Computed values

| formula | space group | case | functional | result |
|---|---|---|---|---|
| AlZr2Sn | I4/mmm | - | PBEsol | resistivity times mean free path, ρλ (mean over directions) 10.72 10⁻¹⁶ Ω m²; resistivity times mean free path, ρλ (in the basal plane) 9.894 10⁻¹⁶ Ω m²; resistivity times mean free path, ρλ (along c) 12.88 10⁻¹⁶ Ω m²; Poisson's ratio (Hill average) 0.377 |
| RhCu₃ | No. 187 | - | PBEsol | resistivity times mean free path, ρλ (mean over directions) 7.011 10⁻¹⁶ Ω m²; resistivity times mean free path, ρλ (in the basal plane) 5.968 10⁻¹⁶ Ω m²; resistivity times mean free path, ρλ (along c) 10.78 10⁻¹⁶ Ω m²; Poisson's ratio (Hill average) 0.336; longitudinal speed of sound in a polycrystal 5.354 km/s; transverse speed of sound in a polycrystal 2.661 km/s |
| Ti₂Pt | No. 139 | - | PBEsol | resistivity times mean free path, ρλ (mean over directions) 10.54 10⁻¹⁶ Ω m²; resistivity times mean free path, ρλ (in the basal plane) 9.260 10⁻¹⁶ Ω m²; resistivity times mean free path, ρλ (along c) 14.54 10⁻¹⁶ Ω m²; Poisson's ratio (Hill average) 0.304; longitudinal speed of sound in a polycrystal 5.223 km/s; transverse speed of sound in a polycrystal 2.772 km/s |
| RhCu₂Al | No. 123 | - | PBEsol | resistivity times mean free path, ρλ (mean over directions) 13.06 10⁻¹⁶ Ω m²; resistivity times mean free path, ρλ (in the basal plane) 10.41 10⁻¹⁶ Ω m²; resistivity times mean free path, ρλ (along c) 26.59 10⁻¹⁶ Ω m²; Poisson's ratio (Hill average) 0.304; longitudinal speed of sound in a polycrystal 5.875 km/s; transverse speed of sound in a polycrystal 3.115 km/s |
| Mo₂CuRh | No. 139 | - | PBEsol | resistivity times mean free path, ρλ (mean over directions) 6.692 10⁻¹⁶ Ω m²; resistivity times mean free path, ρλ (in the basal plane) 6.086 10⁻¹⁶ Ω m²; resistivity times mean free path, ρλ (along c) 8.355 10⁻¹⁶ Ω m²; Poisson's ratio (Hill average) 0.378 |
| Ni2CuGa | I-4m2 | on the lattice of Ni2CuAl | PBEsol | resistivity times mean free path, ρλ (mean over directions) 8.463 10⁻¹⁶ Ω m²; resistivity times mean free path, ρλ (in the basal plane) 10.69 10⁻¹⁶ Ω m²; resistivity times mean free path, ρλ (along c) 5.972 10⁻¹⁶ Ω m² |
| RuPdSi₂ | No. 225 | - | PBEsol | resistivity times mean free path, ρλ (mean over directions) 6.589 10⁻¹⁶ Ω m² |
| CaCuZn2 | R3m | - | PBEsol | resistivity times mean free path, ρλ (mean over directions) 9.950 10⁻¹⁶ Ω m²; resistivity times mean free path, ρλ (in the basal plane) 8.306 10⁻¹⁶ Ω m²; resistivity times mean free path, ρλ (along c) 16.48 10⁻¹⁶ Ω m²; Poisson's ratio (Hill average) 0.286; longitudinal speed of sound in a polycrystal 4.256 km/s; transverse speed of sound in a polycrystal 2.332 km/s |
| La3C | R-3m | - | PBEsol | resistivity times mean free path, ρλ (mean over directions) 13.59 10⁻¹⁶ Ω m²; resistivity times mean free path, ρλ (in the basal plane) 13.14 10⁻¹⁶ Ω m²; resistivity times mean free path, ρλ (along c) 14.57 10⁻¹⁶ Ω m²; Poisson's ratio (Hill average) 0.317; longitudinal speed of sound in a polycrystal 2.627 km/s; transverse speed of sound in a polycrystal 1.361 km/s |
| WRu₂Ga | No. 123 | - | PBEsol | resistivity times mean free path, ρλ (mean over directions) 8.914 10⁻¹⁶ Ω m²; resistivity times mean free path, ρλ (in the basal plane) 6.401 10⁻¹⁶ Ω m²; resistivity times mean free path, ρλ (along c) 41.48 10⁻¹⁶ Ω m²; Poisson's ratio (Hill average) 0.318; longitudinal speed of sound in a polycrystal 5.630 km/s; transverse speed of sound in a polycrystal 2.908 km/s |
| HfTiAu₂ | No. 99 | - | PBEsol | resistivity times mean free path, ρλ (mean over directions) 14.65 10⁻¹⁶ Ω m²; resistivity times mean free path, ρλ (in the basal plane) 12.43 10⁻¹⁶ Ω m²; resistivity times mean free path, ρλ (along c) 22.75 10⁻¹⁶ Ω m²; Poisson's ratio (Hill average) 0.307; longitudinal speed of sound in a polycrystal 4.161 km/s; transverse speed of sound in a polycrystal 2.197 km/s |
| LaZnGa₂ | No. 123 | - | PBEsol | resistivity times mean free path, ρλ (mean over directions) 15.07 10⁻¹⁶ Ω m²; resistivity times mean free path, ρλ (in the basal plane) 14.85 10⁻¹⁶ Ω m²; resistivity times mean free path, ρλ (along c) 15.51 10⁻¹⁶ Ω m²; Poisson's ratio (Hill average) 0.248; longitudinal speed of sound in a polycrystal 4.180 km/s; transverse speed of sound in a polycrystal 2.420 km/s |
| YScAuAg | No. 99 | - | PBEsol | resistivity times mean free path, ρλ (mean over directions) 12.78 10⁻¹⁶ Ω m²; resistivity times mean free path, ρλ (in the basal plane) 11.01 10⁻¹⁶ Ω m²; resistivity times mean free path, ρλ (along c) 18.83 10⁻¹⁶ Ω m²; Poisson's ratio (Hill average) 0.329; longitudinal speed of sound in a polycrystal 4.025 km/s; transverse speed of sound in a polycrystal 2.033 km/s |
| Sr₂Zn₂GeSn | No. 187 | with the lattice vectors of Ba₂Zn₂GeSn | r²SCAN | resistivity times mean free path, ρλ (mean over directions) 60.04 10⁻¹⁶ Ω m²; resistivity times mean free path, ρλ (in the basal plane) 45.23 10⁻¹⁶ Ω m²; resistivity times mean free path, ρλ (along c) 174.2 10⁻¹⁶ Ω m² |
| MgScAuPt | No. 99 | - | PBEsol | resistivity times mean free path, ρλ (mean over directions) 9.608 10⁻¹⁶ Ω m²; resistivity times mean free path, ρλ (in the basal plane) 10.45 10⁻¹⁶ Ω m²; resistivity times mean free path, ρλ (along c) 8.282 10⁻¹⁶ Ω m²; Poisson's ratio (Hill average) 0.345; longitudinal speed of sound in a polycrystal 3.865 km/s; transverse speed of sound in a polycrystal 1.881 km/s |
| ScPt₂Ga | No. 123 | - | PBEsol | resistivity times mean free path, ρλ (mean over directions) 12.42 10⁻¹⁶ Ω m²; resistivity times mean free path, ρλ (in the basal plane) 8.479 10⁻¹⁶ Ω m²; resistivity times mean free path, ρλ (along c) 174.5 10⁻¹⁶ Ω m²; Poisson's ratio (Hill average) 0.364; longitudinal speed of sound in a polycrystal 4.257 km/s; transverse speed of sound in a polycrystal 1.968 km/s |
| BaRhZn₂ | No. 160 | - | PBEsol | resistivity times mean free path, ρλ (mean over directions) 21.57 10⁻¹⁶ Ω m²; resistivity times mean free path, ρλ (in the basal plane) 17.72 10⁻¹⁶ Ω m²; resistivity times mean free path, ρλ (along c) 38.12 10⁻¹⁶ Ω m²; Poisson's ratio (Hill average) 0.345; longitudinal speed of sound in a polycrystal 3.503 km/s; transverse speed of sound in a polycrystal 1.702 km/s |
| BaPdGe₂ | No. 166 | - | PBEsol | resistivity times mean free path, ρλ (mean over directions) 20.13 10⁻¹⁶ Ω m²; resistivity times mean free path, ρλ (in the basal plane) 16.43 10⁻¹⁶ Ω m²; resistivity times mean free path, ρλ (along c) 36.63 10⁻¹⁶ Ω m²; Poisson's ratio (Hill average) 0.335; longitudinal speed of sound in a polycrystal 3.830 km/s; transverse speed of sound in a polycrystal 1.907 km/s |
| ScRhGa | No. 187 | - | PBEsol | resistivity times mean free path, ρλ (mean over directions) 10.76 10⁻¹⁶ Ω m²; resistivity times mean free path, ρλ (in the basal plane) 8.609 10⁻¹⁶ Ω m²; resistivity times mean free path, ρλ (along c) 21.48 10⁻¹⁶ Ω m²; Poisson's ratio (Hill average) 0.379; longitudinal speed of sound in a polycrystal 4.932 km/s; transverse speed of sound in a polycrystal 2.175 km/s |
| BaSr2La | P4/mmm | - | PBEsol | resistivity times mean free path, ρλ (mean over directions) 30.55 10⁻¹⁶ Ω m²; resistivity times mean free path, ρλ (in the basal plane) 25.22 10⁻¹⁶ Ω m²; resistivity times mean free path, ρλ (along c) 52.93 10⁻¹⁶ Ω m²; Poisson's ratio (Hill average) 0.321; longitudinal speed of sound in a polycrystal 2.379 km/s; transverse speed of sound in a polycrystal 1.222 km/s |
| TiAg₂Sb | No. 123 | - | PBEsol | resistivity times mean free path, ρλ (mean over directions) 14.87 10⁻¹⁶ Ω m²; resistivity times mean free path, ρλ (in the basal plane) 11.54 10⁻¹⁶ Ω m²; resistivity times mean free path, ρλ (along c) 35.23 10⁻¹⁶ Ω m²; Poisson's ratio (Hill average) 0.328; longitudinal speed of sound in a polycrystal 4.412 km/s; transverse speed of sound in a polycrystal 2.235 km/s |
| LuZnGa₂ | No. 123 | - | PBEsol | resistivity times mean free path, ρλ (mean over directions) 13.35 10⁻¹⁶ Ω m²; resistivity times mean free path, ρλ (in the basal plane) 14.00 10⁻¹⁶ Ω m²; resistivity times mean free path, ρλ (along c) 12.21 10⁻¹⁶ Ω m²; Poisson's ratio (Hill average) 0.213; longitudinal speed of sound in a polycrystal 4.248 km/s; transverse speed of sound in a polycrystal 2.566 km/s |
| LaScGa₂ | No. 123 | - | PBEsol | resistivity times mean free path, ρλ (mean over directions) 18.03 10⁻¹⁶ Ω m²; resistivity times mean free path, ρλ (in the basal plane) 15.50 10⁻¹⁶ Ω m²; resistivity times mean free path, ρλ (along c) 26.82 10⁻¹⁶ Ω m²; Poisson's ratio (Hill average) 0.284 |
| InAlTe₂ | No. 166 | - | PBEsol | resistivity times mean free path, ρλ (mean over directions) 26.73 10⁻¹⁶ Ω m²; resistivity times mean free path, ρλ (in the basal plane) 30.79 10⁻¹⁶ Ω m²; resistivity times mean free path, ρλ (along c) 21.15 10⁻¹⁶ Ω m²; Poisson's ratio (Hill average) 0.303; longitudinal speed of sound in a polycrystal 3.233 km/s; transverse speed of sound in a polycrystal 1.719 km/s |
| Y₂TiInN | No. 123 | with the lattice vectors of Y₂HfInN | r²SCAN | resistivity times mean free path, ρλ (mean over directions) 36.52 10⁻¹⁶ Ω m²; resistivity times mean free path, ρλ (in the basal plane) 43.92 10⁻¹⁶ Ω m²; resistivity times mean free path, ρλ (along c) 27.32 10⁻¹⁶ Ω m² |
| ZrAuZn | No. 194 | - | PBEsol | resistivity times mean free path, ρλ (mean over directions) 11.27 10⁻¹⁶ Ω m²; resistivity times mean free path, ρλ (in the basal plane) 25.00 10⁻¹⁶ Ω m²; resistivity times mean free path, ρλ (along c) 5.374 10⁻¹⁶ Ω m²; Poisson's ratio (Hill average) 0.322; longitudinal speed of sound in a polycrystal 4.303 km/s; transverse speed of sound in a polycrystal 2.203 km/s |
| BaMgCd | No. 187 | - | PBEsol | resistivity times mean free path, ρλ (mean over directions) 18.37 10⁻¹⁶ Ω m²; resistivity times mean free path, ρλ (in the basal plane) 15.73 10⁻¹⁶ Ω m²; resistivity times mean free path, ρλ (along c) 27.63 10⁻¹⁶ Ω m²; Poisson's ratio (Hill average) 0.282; longitudinal speed of sound in a polycrystal 2.748 km/s; transverse speed of sound in a polycrystal 1.514 km/s |
| RhCu | No. 141 | - | PBEsol | resistivity times mean free path, ρλ (mean over directions) 8.699 10⁻¹⁶ Ω m²; resistivity times mean free path, ρλ (in the basal plane) 7.869 10⁻¹⁶ Ω m²; resistivity times mean free path, ρλ (along c) 11.03 10⁻¹⁶ Ω m²; Poisson's ratio (Hill average) 0.339; longitudinal speed of sound in a polycrystal 5.515 km/s; transverse speed of sound in a polycrystal 2.720 km/s |
| MgTiPt₂ | No. 123 | - | r²SCAN | resistivity times mean free path, ρλ (mean over directions) 13.89 10⁻¹⁶ Ω m²; resistivity times mean free path, ρλ (in the basal plane) 16.11 10⁻¹⁶ Ω m²; resistivity times mean free path, ρλ (along c) 10.89 10⁻¹⁶ Ω m² |
| KSrMg4 | F-43m | - | PBEsol | resistivity times mean free path, ρλ (mean over directions) 16.36 10⁻¹⁶ Ω m²; Poisson's ratio (Hill average) 0.265; longitudinal speed of sound in a polycrystal 4.447 km/s; transverse speed of sound in a polycrystal 2.515 km/s; elastic Debye temperature 263.7 K |
| Zn₂ScSn | No. 123 | - | PBEsol | resistivity times mean free path, ρλ (mean over directions) 14.17 10⁻¹⁶ Ω m²; resistivity times mean free path, ρλ (in the basal plane) 13.90 10⁻¹⁶ Ω m²; resistivity times mean free path, ρλ (along c) 14.72 10⁻¹⁶ Ω m²; Poisson's ratio (Hill average) 0.231; longitudinal speed of sound in a polycrystal 4.782 km/s; transverse speed of sound in a polycrystal 2.829 km/s |
| InAuNiSn | No. 156 | - | PBEsol | resistivity times mean free path, ρλ (mean over directions) 9.130 10⁻¹⁶ Ω m²; resistivity times mean free path, ρλ (in the basal plane) 7.625 10⁻¹⁶ Ω m²; resistivity times mean free path, ρλ (along c) 15.09 10⁻¹⁶ Ω m²; Poisson's ratio (Hill average) 0.352; longitudinal speed of sound in a polycrystal 3.852 km/s; transverse speed of sound in a polycrystal 1.841 km/s |